First-principles data

wolframite-type MgWO4 (space group P2/c), Ni substituting for Mg, 1 in 8 / r²SCAN+rVV10 / net spin moment of the cell: 2 μB / largest spin moment on one atom: 1.677 μB